When YNi5 (#191) is calculated with r²SCAN, the formation energy from the elements is -0.29 eV/atom. In the lab, YNi5 (P6/mmm) shows a formation enthalpy of -204 kJ/mol (298 K, aluminium solution calorimetry).

We ran r2SCAN+rVV10 on the (100) surface of Ba3AlAs3 (#64) and found that its specific surface energy is 0.50 J m⁻².

When the (114) surface of Mg4TeSe2S (P-4m2) is calculated with r²SCAN, the specific surface energy is 0.49 J m⁻².

When the (20-1) surface of Dy2RuGe2 (#12) is calculated with r²SCAN, the specific surface energy is 1.01 J m⁻².

When the (210) surface of TaVW (#129) is calculated with r²SCAN, the specific surface energy is 3.08 J m⁻².

We ran r²SCAN on CdAl4O7 (#15) and found that its cell volume per atom is 12.2 Å^3/atom.

We ran r2SCAN+rVV10 on Ac4InTe3 (Pm-3m) and found that its formation energy from the elements is -1.51 eV/atom.

We ran PBEsol+U+V (U and V by linear response) on Sr2Pr2NiCrO8 (#38) (element: Cr) (remark: 4f moments left out) and found that its PBEsol+U+V max. site moment is 1.77 μB.